Task: estimate the r2SCAN+rVV10 result for a single Pb adatom on Rh(100) (remark: the program warned about an electronic state).
Answer: shortest interatomic distance to Rh at the equilibrium adsorption site (lowest in energy) 2.78 angstrom, vertical distance above the outermost atom of the clean surface, at the minimum-energy site 2.03 angstrom, Bader charge in the ground-state adsorption site 0.47 e and unsigned Hirshfeld spin moment of the adatom in its ground-state adsorption site 0.00 μB